{"formula": "NiNbO₄(001)", "sg": "C2/m, #12", "case": "thickness t = 6.1 Å", "xc": "DFT-HSE06", "largest on-site spin moment [Bohr magnetons]": 1.047}
{"formula": "SrBiFeTiO₆", "sg": "R3, #146", "xc": "r2SCAN+rVV10", "remark": "not the ground state", "largest on-site spin moment [Bohr magnetons]": 4.006}
{"formula": "MnSbSe₂Br(001)", "sg": "Pnma, #62", "case": "thickness t = 12.7 Å", "xc": "DFT-PBEsol", "remark": "not the ground state", "largest on-site spin moment [Bohr magnetons]": 4.316}
{"formula": "Ag₄Mn₃Te₈", "sg": "R3̄m, #166", "xc": "DFT-HSE06", "largest on-site spin moment [Bohr magnetons]": 4.329}